DFT results

compound; space group; method; result
AgSe; #63; r2SCAN+rVV10; "real permittivity ε′ at 633 nm 4.5; imaginary part of the relative permittivity at 633 nm 3.2"
Y6Mg5Ag; #65; r2SCAN meta-GGA; "unscreened plasma energy of the conduction electrons 2.91 eV; lowest principal unscreened plasma frequency 2.78 eV; lowest plasmon excitation energy 11.44 eV; plasmonic quality factor −ε1/ε2 at 633 nm 0.17; total solar absorptance of an opaque surface 44 %; luminous transmittance of a 10 nm thick film 30 %"
CaSc2Au3; P4/mmm; r2SCAN meta-GGA; "CIELAB lightness 68; colour parameter a* 15; CIE b* 3; chroma C* 15"
Cs2CuF6; I4/mmm; r2SCAN meta-GGA; heat of formation -2.22 eV/atom